1. Si$_{2}$CGe [P3m1]: SCAN density of electronic states g(E) within roughly 0.4 eV on either side of the Fermi level 0.125 states/eV per atom
2. HfTiSi$_{2}$ [Pmc2$_{1}$], vanadium substituting for Ti, 1 of 8 replaced: r2SCAN+rVV10 (remark: doubtful: it includes the strain energy of another functional's geometry) substitutional energy 1.09 eV